Calculated properties

stannite Cu2S4SnZn, substitutional titanium on the tin site, 1/5 substitution by optB86b-vdW (remark: doubtful: it includes the strain energy of another functional's geometry) -> substitution energy -2.30 eV
K2PdCd2Cl8 [C2/m] by PBEsol -> mean distance from Cd to its 4 nearest neighbours 2.591 Å
Zn2CdTe3 [Cmc21], (100) surface, 19.7 Å film by r2SCAN+rVV10 -> surface energy 0.38 J/m2
Au2Ti [I4/mmm] by HSE06 -> density of states within about 0.4 eV of the Fermi level 0.316 states/eV per atom, spin polarisation near the Fermi level 30.37 %, largest spin moment on one atom 0.732 μB
HHf3O8Sr3 [P1], near configuration by r2SCAN (remark: doubtful: the cells may differ in a second way, such as a distortion that only some of them made, so their differences needn't come from the stated change) -> interaction energy of the pair (negative for attraction) -1.103 eV
CrIr2 [Cmcm] by PBEsol+DMFT -> computed band gap 0.00 eV
HgTl4S2 [P-1], (100) surface, 11.6 Å film by vdW-DF-C09 (remark: doubtful: it includes the strain energy of another functional's geometry) -> surface energy 0.35 J/m2
Ga2InP3 [P3m1], substitutional silicon on the gallium site (site 3 of 4), 1/12 substitution by HSE06 (remark: doubtful) -> computed widest gap near the Fermi level 1.359 eV
RhCuAg7 [Imm2] by HSE06 -> formation energy 0.10 eV/atom
Pb6SSe4Te [P1], neutral sulfur-on-lead antisite defect (next to 6 Se), simulation box of 36 atoms by SOGGA11 (remark: doubtful: the moment doesn't fit the electron count, so bands are partly filled on this k-mesh) -> net spin moment of the cell 1.668 μB, largest spin moment on one atom 0.440 μB
wurtzite CdTe [P63mc], (10-10) surface, 11.9 Å film by LDA (remark: doubtful: it includes the strain energy of another functional's geometry) -> surface energy 0.30 J/m2
Fe3MnNi2 (001) [C2/m], 5.2 Å slab by PBEsol -> mean distance to the nearest neighbour 2.451 Å, distance between the film's outermost nuclei 3.833 Å, shortest distance between two atoms 2.438 Å
O5S2Ti2Y2 (101) [I4/mmm], 3.7 Å slab by r2SCAN+rVV10 -> computed smallest direct gap 2.029 eV; vs experimental value: bulk O5S2Ti2Y2 (I4/mmm): band gap = 1.9 eV
2H-CuO2Y [P6_3/mmc], substitutional nickel on the copper site, 1/8 substitution by r2SCAN0 -> computed gap between filled and empty levels 3.260 eV, net spin moment of the cell 1 μB, largest spin moment on one atom 0.989 μB
AlCTa2 MAX phase [P6_3/mmc], substitutional molybdenum on the tantalum site, 1/16 substitution by rMS-RPBEl -> density of states within about 0.4 eV of the Fermi level 0.324 states/eV per atom
PtSn2Ti6 [P-62m] by rMS-RPBEl -> density of states within about 0.4 eV of the Fermi level 1.021 states/eV per atom
Pb2Si7C [Cm] by PBEsol -> density of states within about 0.4 eV of the Fermi level 0.178 states/eV per atom
Al2Ca4N, (110)-oriented film, thickness ≈ 8 Å, indices referred to the ordered cell by HSE12s -> work function 2.77 eV
HfN3Zr5 [Cmmm] by vdW-DF2 -> density of states within about 0.4 eV of the Fermi level 0.519 states/eV per atom
F6PdSb (001) [Fm-3m], 12.5 Å slab by HSE06 (remark: doubtful: it includes the strain energy of another functional's geometry) -> surface energy -0.13 J/m2
K3NbSe2Te2 [Fmm2], neutral Nb vacancy, 32-atom cell by r2SCAN+D3(BJ) -> net spin moment of the cell 1 μB, largest spin moment on one atom 0.236 μB
ZrNiPt7 [Fmm2] by r2SCAN -> density of states within about 0.4 eV of the Fermi level 0.737 states/eV per atom, spin polarisation near the Fermi level -24.66 %, largest spin moment on one atom 0.879 μB, energy of mixing from ZrPt8 and ZrNi8 in the I4/mmm structure -35.61 meV/atom
tetragonal O3SrTi [I4/mcm], substitutional cerium on the titanium site, 1/8 substitution by PBEsol -> lattice constant a 5.546 Å, lattice constant c 7.970 Å, mean distance from the doped site to its 6 nearest neighbours 2.155 Å, change in volume per atom 4.254 %
Al2Te5 [C2/m], isolated sheet, 1L by rVV10 -> ionization energy 5.05 eV
Ga2SY2 [C2/m] by PBEsol -> computed band gap 0.00 eV
Pd2V (100) [Immm], 4.0 Å slab by PBEsol -> surface energy 2.33 J/m2
MoCoNi2Si5 [I-4m2], (100) surface, 5.6 Å film by vdW-DF2 (remark: doubtful: it includes the strain energy of another functional's geometry) -> surface energy 1.19 J/m2
cubic Ca3Cl3P by PET-OMAD-S (machine-learned potential) -> bulk modulus 44 GPa
OsSi [Pm-3m], neutral Si vacancy, 32-atom cell by HSE06 -> density of states within about 0.4 eV of the Fermi level 0.269 states/eV per atom
ordered Cd0.375Zn0.625Se0.5Te0.5 [R3m] by MS2 (remark: doubtful: it includes the strain energy of another functional's geometry) -> formation energy -0.46 eV/atom
IrAl3 [P63/mmc] by r2SCAN -> density of states within about 0.4 eV of the Fermi level 0.194 states/eV per atom
AgCuLaZn3 [P-6m2], neutral zinc-site vacancy, pure-element reservoirs, 36-atom supercell by MACE-MPA-0 (machine-learned potential) -> formation energy 1.16 eV